DFT results

According to B2GP-PLYP-D3(BJ)//ωB97X-D3(BJ), the gas-phase dissociative electron attachment e⁻ + Ta(NtBu)(NEtMe) → Ta(NEtMe) + NtBu⁻ (remark: not checked against measurements; spin-contaminated) has a thermochemical threshold energy at 0 K of 6.07 eV.
At the PBE0-D3(BJ)//ωB97X-D3(BJ) level, the gas-phase ion-pair formation e⁻ + BMe(OMe) → B(OMe)⁺ + CH3⁻ + e⁻ (remark: not checked against measurements) shows a thermochemical threshold energy at 0 K of 11.51 eV.
According to r2SCAN-D4//ωB97X-D3(BJ), the gas-phase dissociative electron attachment e⁻ + WCl2Br2 → WClBr2⁻ + Cl (remark: not checked against measurements) has a thermochemical threshold energy at 0 K of 2.17 eV.
According to r2SCAN-D4//ωB97X-D3(BJ), the gas-phase dissociative electron attachment e⁻ + Hf(OMe)4(NCMe) → Hf(OMe)4⁻ + MeCN (NCMe: acetonitrile) (remark: not checked against measurements) has a thermochemical threshold energy at 0 K of 0.93 eV.
At the B2GP-PLYP-D3(BJ)//ωB97X-D3(BJ) level, the electron-induced heterolytic cleavage GeH2I2 → GeHI2⁺ + H⁻ in the gas phase (remark: not checked against measurements) shows a thermochemical threshold energy at 0 K of 10.15 eV.
At the r2SCAN-D4//ωB97X-D3(BJ) level, the gas-phase dissociative ionization e⁻ + InMe2(vinyl) → InMe(vinyl)⁺ + CH3 + 2 e⁻ (remark: not checked against measurements) shows a thermochemical threshold energy at 0 K of 8.40 eV.
According to r2SCAN-D4//ωB97X-D3(BJ), the gas-phase dissociative ionization e⁻ + SiMe3Br → SiMe2Br + CH3⁺ + 2 e⁻ (remark: not checked against measurements) has a thermochemical threshold energy at 0 K of 13.75 eV.
At the B2GP-PLYP-D3(BJ)//ωB97X-D3(BJ) level, the gas-phase dissociative ionization e⁻ + Ti(NH2)(NMe2)2 → Ti(NMe2)2⁺ + NH2 + 2 e⁻ (remark: not checked against measurements) shows a thermochemical threshold energy at 0 K of 9.79 eV.
According to ωB97M-V//ωB97X-D3(BJ), the gas-phase dissociative ionization e⁻ + W(CO)3(N2) → W(CO)2(N2) + CO⁺ + 2 e⁻ (remark: not checked against measurements) has a thermochemical threshold energy at 0 K of 16.58 eV.
According to r2SCAN-D4//ωB97X-D3(BJ), the gas-phase electron-impact dissociative ionization Co(SiH3)(CO) + e⁻ → CO⁺ + Co(SiH3) + 2e⁻ (remark: not checked against measurements) has a thermochemical threshold energy at 0 K of 15.55 eV.
At the B2GP-PLYP-D3(BJ)//ωB97X-D3(BJ) level, the gas-phase dissociative electron attachment e⁻ + InEt2Cl → InEt2⁻ + Cl (remark: not checked against measurements) shows a thermochemical threshold energy at 0 K of 3.06 eV.
At the CCSD(T)//ωB97X-D3(BJ) level, the dissociative attachment process e + BH(PH3) → H + B(PH3)⁻ in the gas phase (remark: not checked against measurements) shows a thermochemical threshold energy at 0 K of 3.10 eV.
At the PBE0-D3(BJ)//ωB97X-D3(BJ) level, the gas-phase dissociative electron attachment e⁻ + MoCl5(NMe3) → MoCl5⁻ + NMe3 (remark: not checked against measurements) shows a thermochemical threshold energy at 0 K of -3.24 eV.
At the PBE0-D3(BJ)//ωB97X-D3(BJ) level, the loss of Cl⁻ from TiF3Cl on gas-phase electron attachment to leave neutral TiF3 (remark: not checked against measurements) shows a thermochemical threshold energy at 0 K of 0.49 eV.
At the r2SCAN-D4//ωB97X-D3(BJ) level, the gas-phase ion-pair formation e⁻ + GaMe(NHtBu) → GaMe⁺ + NHtBu⁻ + e⁻ (remark: not checked against measurements) shows a thermochemical threshold energy at 0 K of 9.01 eV.
According to B2GP-PLYP-D3(BJ)//ωB97X-D3(BJ), the gas-phase dissociative ionization e⁻ + Sn(iPr)(NMe2)2 → Sn(NMe2)2 + iPr⁺ + 2 e⁻ (remark: not checked against measurements) has a thermochemical threshold energy at 0 K of 7.91 eV.
At the CCSD(T)//ωB97X-D3(BJ) level, the gas-phase dissociative ionization e⁻ + CHFBr → CHF + Br⁺ + 2 e⁻ (remark: not checked against measurements) shows a thermochemical threshold energy at 0 K of 14.34 eV.
At the PBE0-D3(BJ)//ωB97X-D3(BJ) level, the gas-phase electron–TiF4(NH3) collision process yielding the TiF3(NH3)⁺ fragment ion, a neutral F atom and 2 free electrons (remark: not checked against measurements) shows a thermochemical threshold energy at 0 K of 12.48 eV.
At the ωB97M-V//ωB97X-D3(BJ) level, the gas-phase dissociative ionization e⁻ + SiF2(NHtBu) → SiF2 + NHtBu⁺ (rearranged) + 2 e⁻ (remark: not checked against measurements) shows a thermochemical threshold energy at 0 K of 7.07 eV.
At the ωB97M-V//ωB97X-D3(BJ) level, the gas-phase dissociative electron attachment e⁻ + PbOF → PbO + F⁻ (remark: not checked against measurements; unsure, as CCSD(T) disagrees) shows a thermochemical threshold energy at 0 K of -0.38 eV.
At the PBE0-D3(BJ)//ωB97X-D3(BJ) level, the gas-phase dissociative ionization e⁻ + Rh(CNMe) → Rh⁺ + CNMe + 2 e⁻ (CNMe: methyl isocyanide) (remark: not checked against measurements; an atom's spin-orbit lowering may be too small) shows a thermochemical threshold energy at 0 K of 9.67 eV.
At the B2GP-PLYP-D3(BJ)//ωB97X-D3(BJ) level, the Si⁻ + O channel of DEA to gaseous SiO (remark: not checked against measurements) shows a thermochemical threshold energy at 0 K of 6.85 eV.
At the B2GP-PLYP-D3(BJ)//ωB97X-D3(BJ) level, the gas-phase dissociative ionization e⁻ + YCl2(SMe) → YCl2 + SMe⁺ + 2 e⁻ (remark: not checked against measurements) shows a thermochemical threshold energy at 0 K of 12.85 eV.
According to B2GP-PLYP-D3(BJ)//ωB97X-D3(BJ), the electron-induced heterolytic cleavage ZrHF3 → ZrF3⁺ + H⁻ in the gas phase (remark: not checked against measurements) has a thermochemical threshold energy at 0 K of 10.49 eV.